At the rev-vdW-DF2 level, the band of the bend of OH bonded to Si (one mode per cell) at the reacting site before the step O-H* + SiMe3(NMe2) → O-SiMe3* + HNMe2 on Si(100)-(2×1) surface made up of H–Si–Si–OH dimers with all OH groups on one side of the row (cell area 1.2 nm²) shows a vibrational frequency in the harmonic approximation of 881 cm^-1.

At the r²SCAN level, the P_Si–C_Si pair in β-silicon nitride (charge 0, C1 symmetry, local vibrational mode: the 4th highest of 4, in a phonon gap) (remark: its lab check passed, but had no case like this; may lie within the host's longitudinal optical band) shows a vibrational frequency in the harmonic approximation of 778 cm^-1.

According to PBEsol at r2SCAN's lattice, the H_i–F_O pair in alpha-aluminum oxide (space group R-3c) (charge -2, C1 symmetry, local vibrational mode: the 2nd highest of 3, a bend or wag of H across its bonds to Al and Al) has a harmonic frequency calculated in the 80-atom host supercell with one k-point of 1311 cm^-1.

At the r2SCAN+rVV10 level, the band of the bend of CH bonded to three Si (2 modes per cell) at the reacting site before the step H* + H* → H2(g) (at an atom of a step's edge and the lower terrace's nearest (C-H and Si-H); with very narrow terraces) on hydrogen-terminated 4H-SiC(0001) surface with bilayer-high steps (cell area 2.6 nm²) shows an intensity-weighted mean harmonic frequency of 968 cm^-1 and a ν̃_harm with H replaced by ²H of 826 cm^-1.